## Co6NiSi7 [C2/m, No. 12], neutral cobalt monovacancy (site 1 of 3), 28-atom supercell
DFT-PBEsol results
avg. 1NN radial relaxation around the defect (+ outward, − inward): -0.065 angstrom
max. displacement of host atoms: 0.101 angstrom

## Ir2Si2Sr [I4/mmm, No. 139], neutral iridium self-interstitial, 25-atom supercell
DFT-HSE06 results
DOS near EF (about ±0.4 eV): 0.188 states/eV per atom

## AlMnTe4 [P2/m, No. 10]
r2SCAN+rVV10 results
magnetic moment: 0.45 Bohr magnetons per atom

## Y3PtZn2 [P-3m1], neutral H interstitial, 36-atom cell
HSEsol results
DOS near EF (about ±0.4 eV): 0.458 states/eV per atom

## GaAlP2 [P2/m], (001) surface, 19.4 Å film
DFT-r2SCAN results
ionization potential (IP): 4.92 eV

## Mg4RhAu2Ag [R-3m], neutral Au vacancy, 32-atom cell
DFT-PBEsol results
DOS near EF (about ±0.4 eV): 0.348 states/eV per atom

## BiLa2S(11-20) slab [R-3m, No. 166], thickness t = 10.9 Å
DFT (LDA) results
work function φ: 3.33 eV

## CaMg3(10-11) slab [P6_3/mmc, No. 194], thickness t = 7.9 Å
HISS results
theoretical band gap: 0.00 eV

## As2GaIn2Sb [C2/m, No. 12]
DFT-PBEsol results
DOS near EF (about ±0.4 eV): 0.482 states/eV per atom

## Br2HfI4Tl2 [C2/m, No. 12]
PET-MAD-S 1.6 (machine-learned potential) results
cell volume per atom: 38.0 A^3/atom

## HfNZr [P3m1, No. 156]
BLYP results
DOS near EF (about ±0.2 eV): 0.941 states/eV per atom
mean Fermi velocity ⟨vF⟩: 2.660 10⁵ m/s

## Al2Au8Y(110) slab [C2/m, No. 12], thickness t = 8.1 Å
DFT-HSE06 results
work function φ: 4.85 eV